Calculated properties

PET-MAD-S 1.6+D3(BJ) (machine-learned potential) predicts that In3GaAsPSb2 in Amm2, no. 38 has a VRH shear modulus G of 25.05 GPa, a VRH Young's modulus of 64.95 GPa, a max. Γ phonon freq. (computed cell) of 286.2 cm-1, an energy of mixing ΔE_mix (reference states: In3GaAs2Sb2 and In3GaP2Sb2, both in space group Amm2) of 12.19 meV atom⁻¹, a νH of 0.296 and a Vickers hardness predicted by an empirical model of 3.783 GPa. r2SCAN+D3(BJ) gives Bi2Te2S in C2/m, no. 12 a VRH shear modulus G of 18.95 GPa, a VRH Young's modulus of 47.13 GPa and a νH of 0.244. SevenNet-0 (machine-learned potential) predicts that YTeO in Cmce has a VRH shear modulus G of 25.75 GPa, a VRH Young's modulus of 70.27 GPa, a max. Γ phonon freq. (computed cell) of 454.8 cm-1, a νH of 0.364, a longitudinal wave velocity of the polycrystalline aggregate of 4.456 km s⁻¹ and an aggregate shear-wave velocity VS of 2.057 km s⁻¹. MACE-MPA-0 (machine-learned potential) predicts that intermetallic Hf2FeCo3Ni3 in P1, no. 1 has a VRH shear modulus G of 66.53 GPa, a VRH Young's modulus of 177.0 GPa, a max. Γ phonon freq. (computed cell) of 320.9 cm-1, an energy of mixing ΔE_mix (reference states: Hf2FeCo6 and Hf2FeNi6, both in space group C2/m) of 17.49 meV atom⁻¹, a νH of 0.331 and a longitudinal wave velocity of the polycrystalline aggregate of 4.927 km s⁻¹. PBEsol predicts that normal spinel MgAl2O4 has a VRH shear modulus G of 98.42 GPa, a VRH Young's modulus of 252.2 GPa, a C11 of 267.9 GPa, a C12 of 154.1 GPa, a C44 of 142.0 GPa and a νH of 0.281. When it is measured, the shear modulus is 107 GPa (cubic, 293 K, polycrystal average from single-crystal data), the Young's modulus is 238 GPa (spinel, ceramic, 5% porosity), the C11 is 282 GPa (single crystal), the C12 is 155 GPa (single crystal), the C44 is 153 GPa (298 K) and the Poisson's ratio is 0.266 (spinel). PET-OMat-S (machine-learned potential) gives FeRh4Si2 in R-3m a VRH shear modulus G of 79.44 GPa, a VRH Young's modulus of 210.0 GPa, a C11 of 302.9 GPa, a C12 of 147.7 GPa, a C13 of 149.5 GPa and a C33 of 270.0 GPa. SevenNet-0 (machine-learned potential) predicts that ScZr2N3 (scandium zirconium nitride) in P-3m1, no. 164 has a VRH shear modulus G of 106.1 GPa, a VRH Young's modulus of 278.3 GPa, a C11 of 380.9 GPa, a C12 of 171.7 GPa, a C13 of 186.6 GPa and a C33 of 360.9 GPa. PET-OMat-S+D3(BJ) (machine-learned potential) predicts that ZrGeSSe3 in Cmc21, no. 36 has a VRH shear modulus G of 20.45 GPa, a VRH Young's modulus of 50.49 GPa and a νH of 0.235. PET-OMat-S (machine-learned potential) predicts that Pb6Se5Te in C2/m has a VRH shear modulus G of 21.56 GPa, a VRH Young's modulus of 55.41 GPa, a νH of 0.285, a longitudinal wave velocity of the polycrystalline aggregate of 3.011 km s⁻¹, an aggregate shear-wave velocity VS of 1.651 km s⁻¹ and a Debye temperature (elastic) of 174.7 K. MACE-MPA-0 (machine-learned potential) predicts that MgMnAu2 in P4/mmm has a VRH shear modulus G of 30.14 GPa, a VRH Young's modulus of 81.69 GPa, a C11 of 112.8 GPa, a C12 of 87.43 GPa, a C13 of 85.45 GPa and a C33 of 105.0 GPa. MACE-MPA-0 (machine-learned potential) gives YbNi2P2 in Fmmm a VRH shear modulus G of 70.92 GPa, a VRH Young's modulus of 180.1 GPa, a C11 of 251.0 GPa, a C12 of 51.93 GPa, a C13 of 93.77 GPa and a C33 of 191.7 GPa. PBEsol gives LiAgAlGaS4 in I-4, no. 82 a VRH shear modulus G of 22.00 GPa, a VRH Young's modulus of 58.61 GPa, a C11 of 77.56 GPa, a C12 of 45.66 GPa, a C13 of 50.66 GPa and a C33 of 74.96 GPa.